{"formula": "P21/c monoclinic phase of HfO2 with Ca dopants at 3.12% of cation sites and charge-neutralizing O vacancies at 1.56% of sites", "case": "zero stress, one Hf31CaO63 special quasirandom structure (SQS)", "xc": "r²SCAN+rVV10", "remark": "not checked against measurements", "one third of the trace of the optical dielectric tensor": 4.52}
{"formula": "InCl3 adsorbed on bare CoSi2(111), ending in a Si-Co-Si trilayer", "case": "coverage 0.91 per nm², intact", "xc": "r²SCAN+rVV10", "remark": "at best metastable, as a reacted form is lower in r2SCAN+rVV10", "slab deformation energy [eV]": 0.19, "adsorbate distortion energy [eV]": 2.40, "ΔE_int of the deformed adsorbate and slab [eV]": -5.27, "nonlocal vdW term of the adsorption energy [eV]": -0.48, "zero-point vibrational energy difference upon adsorption [eV]": 0.02, "highest harmonic wavenumber of the adsorbate [cm^-1]": 403}
{"formula": "CF3⁻ formation from gaseous Ga(CF3)2 by electron-induced ion-pair dissociation, leaving Ga(CF3)⁺", "xc": "ωB97M-V//ωB97X-D3(BJ)", "remark": "not checked against measurements", "thermochemical threshold at 0 K [eV]": 7.82}
{"formula": "GaMe3 adsorbed on amorphous HfO2 with 6.7 F per nm²", "case": "not dissociated, surface concentration 0.84E14 cm-2", "xc": "HSE06-D3//r²SCAN+rVV10", "remark": "not checked against measurements; one small patch, and a learned potential made the glass; the surface is metastable, as it has a lower form", "adsorption energy, defined as E(adsorbate/surface) − E(surface) − E(free adsorbate) [eV]": -1.34}
{"formula": "the reaction RuO4* → RuO3* + O* on Al-terminated RuAl(100) precovered with 6.5 CH3 per nm²", "case": "1.07 nm² cell", "xc": "rev-vdW-DF2", "remark": "the barrier may be too high, as the path starts above the reactants' lowest state; the saddle has no imaginary mode on a rigid slab; the layer rearranges into a higher form than its reference, and a lower one may exist", "TS Ru···O distance (bond cleavage) [Å]": 2.89, "net adsorbate charge at the transition state from Bader analysis [e]": -5.29, "zero-point energy contribution to the forward activation barrier [eV]": -0.03}
{"formula": "amorphous Ta2O5 with 4.7 OH/nm²", "case": "reaction [C4H9S]* + MoCl5 → Cl* + [C4H9S]MoCl4 at a full inhibitor layer of butanethiol (bound by BuSH + OH* → C4H9S* + H2O; 3.1 per nm²), surface cell area 1.27 nm²", "xc": "r²SCAN+rVV10", "remark": "not checked against measurements; in the adsorbed product the ligand only bridges to the surface; one patch of a glass that a learned potential made; other bonds change too; the slab has a lower form", "reaction energy before product desorption, relative to the separated reactants [eV]": -1.25}
{"formula": "gas-phase ion-pair formation e⁻ + GeF4(OMe2) → GeF4⁻ + Me2O⁺ + e⁻", "xc": "PBE0-D3(BJ)//ωB97X-D3(BJ)", "remark": "not checked against measurements", "thermochemical threshold at 0 K [eV]": 8.49}
{"formula": "Ti in place of one Si atom 0.6 Å below the Ni-terminated δ-Ni2Si(100) surface", "case": "axes b < a < c", "xc": "BEEF-vdW on rescaled rev-vdW-DF2 geometries", "remark": "the same calculation in rev-vdW-DF2 missed its lab check on pure metals; the clean slab may be magnetic", "substitution energy of Ti for Si relative to bulk Ti and bulk Si [eV]": 0.87}
{"formula": "amorphous gallium zinc oxide with an atomic Ga:Zn ratio of 1:1", "case": "Zn atom (with a share of the trapped electrons; neighbours O at 1.98, 1.98 and 2.29 Å; nearest metal Zn at 2.51 Å; 2.93 Å from the defect) at interstitial H (charge -1; as a hydroxyl; nearest metals Ga at 2.3 Å, Zn at 2.5 Å, Zn at 2.8 Å, Zn at 2.9 Å and Zn at 3.0 Å)", "xc": "r2SCAN", "remark": "not checked against measurements; a learned potential made the glass; metals trap two of the electrons, and in HSE06 such forms are almost never as stable as charge +1; includes a lasting rearrangement of the glass; without the cell's charged background, about 0.2 eV higher per unit of positive charge; with the core hole its sign may differ", "initial-state zinc 1s core-electron binding energy minus its mean value in the film without defects [eV]": 0.75, "initial-state chemical shift of the Zn 1s XPS binding energy from the same atom's defect-free value [eV]": 1.35}
{"formula": "β-Si3N4(0001) with 6.0 NH2 and 6.0 NH per nm²", "case": "etch step (*N)SiF3 + HF(g) + NH3(g) → *NH + NH3(g) + SiF4(g) (HF breaking the last Si-N back bond, with NH3 as the proton's relay; once the site has reacted with 2 HF; the site also has a dative bond), 1.50 nm² cell", "xc": "transition-state theory on r²SCAN+rVV10", "remark": "this method missed its lab check on barriers; the reference surface relaxed to a lower form", "log10 of the unimolecular rate constant in s⁻¹ at 25 °C, adsorbed state to transition state": -1.7, "log10 of the unimolecular rate constant in s⁻¹ at 250 °C, adsorbed state to transition state": 4.3, "log10 of the unimolecular rate constant in s⁻¹ at 600 °C, adsorbed state to transition state": 7.4}
{"formula": "the gas-phase dissociation InH3(C2H4)⁺ (rearranged) → InH3⁺ (as loosely held pieces) + C2H4", "xc": "ωB97M-V//ωB97X-D3(BJ)", "remark": "not checked against measurements", "dissociation energy at 0 K [eV]": 2.44}
{"formula": "the gas-phase dissociative ionization e⁻ + InMe(NiPr2) → InMe⁺ + NiPr2 + 2 e⁻", "xc": "B2GP-PLYP-D3(BJ)//ωB97X-D3(BJ)", "remark": "not checked against measurements", "thermochemical threshold at 0 K [eV]": 8.40}
{"formula": "amorphous SiO2 with 4.1 OH/nm²", "case": "bis(cyclopentadienyl)ruthenium adsorbed on a full inhibitor layer of (dimethylamino)trimethylsilane (bound by SiMe3(NMe2) + H* → SiC3H9* + C2H7N; 2.8 per nm²), surface cell area 1.45 nm²", "xc": "transition-state theory on HSE06-D3(BJ)//r²SCAN+rVV10", "remark": "not checked against measurements; one patch of a glass that a learned potential made; the slab has a lower form; with estimated vibrations", "Arrhenius parameter Ea of molecular desorption at 250 °C [eV]": 0.45, "log10 of the rate constant for non-dissociative desorption in s⁻¹ at 150 °C": 10.9, "log10 of the rate constant for non-dissociative desorption in s⁻¹ at 250 °C": 12.0, "log10 of the rate constant for non-dissociative desorption in s⁻¹ at 350 °C": 12.6}
{"formula": "reaction Mo(CH2CHCH2)Cp(CO)2* + O* → Mo(CH2CHCH2)(CO)2* + cyclo[CH(O)CHCHCHCH]* on Mo(110)", "xc": "rev-vdW-DF2", "remark": "the saddle is only one stage's, and another may be higher; DFT didn't follow the whole path", "TS Mo···C distance (bond cleavage) [Å]": 2.97, "TS C···O distance (bond formation) [Å]": 1.45, "abs(ν_imag) at the TS, rigid slab [cm^-1]": 66, "net adsorbate charge at the transition state from Bader analysis [e]": -3.36, "zero-point energy contribution to the forward activation barrier [eV]": -0.03}
{"formula": "antiferrodistortive strontium titanate", "case": "Al-for-Ti substitution (Al_Ti), charge 0, spin 1/2, about C1 symmetry, nucleus: Al with 6 O at 1.88 to 1.95 Å, part of the defect, 1.92 Å from the atom with the most spin", "xc": "r²SCAN on HSE06 geometries", "remark": "this charge is never the stable one; some of the distortion may be the host's own", "²⁷Al nuclear quadrupole coupling constant (NQCC) [MHz]": 2.65, "integrated spin magnetization in the atom's Voronoi volume [electrons]": -0.008}
{"formula": "clean copper (111) surface", "case": "reaction [C6H4N3]* + HfCp(NMe2)3 → NMe2* + [C6H4N3]Hf(C5H5)(NMe2)2* (HfCp(NMe2)3 = (cyclopentadienyl)tris(dimethylamido)hafnium) at a full inhibitor layer of benzotriazole (bound by benzotriazole → C6H4N3* + ½ H2; 4.7 per nm²), less one molecule per cell,, surface cell area 1.48 nm², p = 10 Pa", "xc": "transition-state theory on r²SCAN+rVV10", "remark": "not checked against measurements; a higher saddle may lie on the way; a surface atom is drawn up, over an unknown barrier; from a constrained structure, not a true saddle; with estimated vibrations", "base-10 logarithm of the per-site net rate in s⁻¹ at 150 °C, assuming no competing reactions": -22.6, "base-10 logarithm of the per-site net rate in s⁻¹ at 250 °C, assuming no competing reactions": -18.8, "base-10 logarithm of the per-site net rate in s⁻¹ at 350 °C, assuming no competing reactions": -16.5}
{"formula": "gas-phase reaction MnCp(CO)2(PMe3) → MnCp(CO)2 + PMe3", "xc": "ωB97M(2)//PBE0-D3(BJ)", "remark": "this method missed its lab check; far from the other functionals; a ground state's spin is unsure", "ΔH_diss(298 K) of the bond [kJ/mol]": 326.5}
{"formula": "rearranged SnO(OH)⁺ → Sn(OH) + O⁺ (gas phase)", "xc": "ωB97M-V//ωB97X-D3(BJ)", "remark": "not checked against measurements", "dissociation energy at 0 K [eV]": 8.58}
{"formula": "amorphous In-Ga-Zn oxide (In:Ga:Zn = 1:1:2)", "case": "O atom (bonded to 1 In, 1 Ga and 2 Zn; 3.02 Å from the defect) at an O vacancy holding one H (charge -1; as H on metal; the missing O was bonded to 1 In, 1 Ga and 2 Zn; nearest metals Zn at 1.9 Å, Zn at 1.9 Å, In at 2.5 Å, Ga at 2.9 Å and In at 3.4 Å)", "xc": "r2SCAN", "remark": "such values missed their lab check; a learned potential made the glass; it may ionize in a larger cell; metals trap two of the electrons, and in HSE06 such forms are almost never as stable as charge +1; includes a lasting rearrangement of the glass", "NQCC C_Q for ¹⁷O [MHz]": 3.44, "electric field gradient asymmetry parameter": 0.42}
{"formula": "L12 Al3Sc Σ5 (310)[001] symmetric tilt boundary with P replacing Sc", "case": "segregant areal density 0.95 nm^-2", "xc": "PBEsol", "remark": "not checked against measurements", "E_seg at the most stable site vs. the same site type in bulk Al3Sc (negative if bound) [eV]": -1.48}
{"formula": "single Mo atom adsorbed at a close-packed step of Ta(110)", "xc": "RPBE", "remark": "the same calculation in r2SCAN+rVV10 missed its lab check on barriers", "terrace hopping barrier, upper terrace [eV]": 0.556, "Ea for hopping along the step foot [eV]": 0.517, "descent saddle-point energy for the hop mechanism, relative to the upper-edge adsorption site [eV]": 1.980, "Ehrlich–Schwoebel barrier for hopping (step-descent saddle energy minus terrace saddle energy) [eV]": 1.269, "Ea for step descent by exchange (initial state at the upper step edge) [eV]": 0.408, "Ehrlich-Schwoebel (ES) barrier, exchange mechanism, as descent saddle minus terrace saddle [eV]": -0.304}
{"formula": "GaN", "sg": "F-43m", "case": "intrinsic stacking fault on (111)", "xc": "LDA on r²SCAN geometries", "change in electron potential energy across the fault in the direction of the cation face [eV]": 0.161}
{"formula": "the aqueous cleavage of the Si-N bond of Si(NH2)3-N(SiH3)2 (a cluster model of silicon nitride) by water (helped by NH4⁺)", "case": "3 further explicit waters, etchant at 1 mol/L, associative path", "xc": "ωB97M-V/SMD//B3LYP-D4", "remark": "this method missed its lab check; in ωB97M-V/SMD it lies below a neighboring minimum, so is no barrier from that side", "ΔG (separated reactants → TS5, H transfer, T = 25 °C) [kJ/mol]": 24.6}
{"formula": "gaseous Ge(vinyl)⁻", "case": "triplet, anion of: vinylgermanium", "xc": "ωB97X-D3(BJ)", "centre-to-ligand Ge–C distance [Å]": 1.991}